{"compound": "ZrO2 + 3.12 at.% Sr (cation basis), orthorhombic Pbca, antipolar, with 1.56% of O sites empty to balance the dopant charge", "system": "Zr31SrO63 SQS supercell, one configuration, matched to the polar phase's (111) plane at -1% biaxial strain, own lowest-energy orientation", "method": "r2SCAN+rVV10", "remark": "not checked against measurements", "energy relative to the polar Pca21 film [meV per formula unit]": -17.3}
{"compound": "polar orthorhombic HfO2 (space group Pca2₁)", "system": "εxx = εyy = +3% referred to the polar phase's (001) plane, this phase's own lowest-energy orientation", "method": "HSE06 on r2SCAN+rVV10 geometries", "remark": "not checked against measurements", "energy relative to the polar Pca21 film [meV per formula unit]": -20.0}
{"compound": "strontium-doped HfO2, monoclinic P21/c polymorph, 3.12% cation-site substitution, 1.56% of O sites vacant as compensation", "system": "Hf31SrO63 SQS supercell, one configuration, matched to the polar phase's (111) plane at +3% biaxial strain, own lowest-energy orientation", "method": "DFT-LDA", "remark": "not checked against measurements", "energy relative to the polar Pca21 film [meV per formula unit]": -46.6}
{"compound": "Ti-doped polar orthorhombic Hf0.5Zr0.5O2 (Pca2₁) with Ti on 6.25% of cation sites", "system": "Hf15Zr15Ti2O64 SQS supercell, one configuration, matched to the polar phase's (111) plane at -3% biaxial strain, own lowest-energy orientation", "method": "r2SCAN+rVV10", "remark": "not checked against measurements", "energy relative to the polar Pca21 film [meV per formula unit]": -0.9}
{"compound": "Y,Nb co-doped antipolar orthorhombic Pbca ZrO2 with 6.25% Y and 6.25% Nb on the cation sites", "system": "Zr28Y2Nb2O64 SQS supercell, one configuration, matched to the polar phase's (001) plane at -2% biaxial strain, own lowest-energy orientation", "method": "r2SCAN meta-GGA", "remark": "not checked against measurements", "energy relative to the polar Pca21 film [meV per formula unit]": -35.2}
{"compound": "Ce-doped polar orthorhombic Hf0.5Zr0.5O2 (Pca2₁) with Ce on 6.25% of cation sites", "system": "Hf15Zr15Ce2O64 SQS supercell, one configuration, matched to the polar phase's (001) plane at +1% biaxial strain, own lowest-energy orientation", "method": "DFT-LDA", "remark": "not checked against measurements", "energy relative to the polar Pca21 film [meV per formula unit]": -3.9}
{"compound": "Ce-substituted Pbca HfO2 (antipolar orthorhombic), Ce/(all cations) = 6.25%", "system": "Hf30Ce2O64 SQS supercell, one configuration, matched to the polar phase's (111) plane at -2% biaxial strain, own lowest-energy orientation", "method": "HSE06 on r2SCAN+rVV10 geometries", "remark": "not checked against measurements", "energy relative to the polar Pca21 film [meV per formula unit]": -11.4}
{"compound": "polar Pca2₁ phase of ZrO2 with 3.12 cat.% Ba and compensating vacancies on 1.56% of O sites", "system": "Zr31BaO63 SQS supercell, one configuration, matched to the polar phase's (111) plane at +1% biaxial strain, own lowest-energy orientation", "method": "GGA-PBEsol", "remark": "not checked against measurements", "energy relative to the polar Pca21 film [meV per formula unit]": 0.0}
{"compound": "HfO2 + 3.12 at.% Ca (cation basis), orthorhombic Pbca, antipolar, with 1.56% of O sites empty to balance the dopant charge", "system": "Hf31CaO63 SQS supercell, one configuration, matched to the polar phase's (001) plane at -1% biaxial strain, own lowest-energy orientation", "method": "GGA-PBEsol", "remark": "not checked against measurements", "energy relative to the polar Pca21 film [meV per formula unit]": -19.7}
{"compound": "monoclinic (P21/c) ZrO2 with Gd on 6.25% of the cation sites and compensating vacancies on 1.56% of the O sites", "system": "clamped to the polar phase's (111) plane at +1% biaxial strain, in its own lowest orientation, one quasi-random Zr30Gd2O63 cell", "method": "r2SCAN+rVV10", "remark": "not checked against measurements", "energy relative to the polar Pca21 film [meV per formula unit]": 35.5}
{"compound": "o-HfO2 (Pca2₁, polar) with 1.56% of O sites vacant and uncompensated", "system": "in its most stable orientation for a coherent match to the (001) plane of the polar polymorph under -2% biaxial strain, Hf32O63 supercell", "method": "DFT-LDA", "remark": "not checked against measurements", "energy relative to the polar Pca21 film [meV per formula unit]": -22.6}
{"compound": "tetragonal (P42/nmc) HfO2 doped with 6.25 at.% Si (cation basis)", "system": "Hf30Si2O64 SQS supercell, one configuration, matched to the polar phase's (111) plane at 0% biaxial strain, own lowest-energy orientation", "method": "HSE06 on r2SCAN+rVV10 geometries", "remark": "the same calculation in r2SCAN+rVV10 missed its lab check; the tetragonal cell is distorted, and is tetragonal only on average", "energy relative to the polar Pca21 film [meV per formula unit]": -18.9}
{"compound": "Ge-substituted Pbca ZrO2 (antipolar orthorhombic), Ge/(all cations) = 6.25%", "system": "Zr30Ge2O64 SQS supercell, one configuration, matched to the polar phase's (111) plane at -2% biaxial strain, own lowest-energy orientation", "method": "DFT-LDA", "remark": "not checked against measurements", "energy relative to the polar Pca21 film [meV per formula unit]": -13.6}
{"compound": "monoclinic (P21/c) HfO2 with Ba on 3.12% of the cation sites and compensating vacancies on 1.56% of the O sites", "system": "clamped to the polar phase's (001) plane at +1% biaxial strain, in its own lowest orientation, one quasi-random Hf31BaO63 cell", "method": "r2SCAN+rVV10", "remark": "not checked against measurements", "energy relative to the polar Pca21 film [meV per formula unit]": -27.7}
{"compound": "Hf0.5Zr0.5O2 in the monoclinic P21/c phase", "system": "Hf16Zr16O64 SQS supercell, one configuration, matched to the polar phase's (111) plane at 0% biaxial strain, own lowest-energy orientation", "method": "r2SCAN meta-GGA", "remark": "not checked against measurements; the monoclinic phase is strongly distorted", "energy relative to the polar Pca21 film [meV per formula unit]": 26.6}
{"compound": "monoclinic (P21/c) ZrO2", "system": "clamped to the polar phase's (001) plane at +1% biaxial strain, in its own lowest orientation", "method": "GGA-PBEsol", "remark": "not checked against measurements", "energy relative to the polar Pca21 film [meV per formula unit]": -51.8}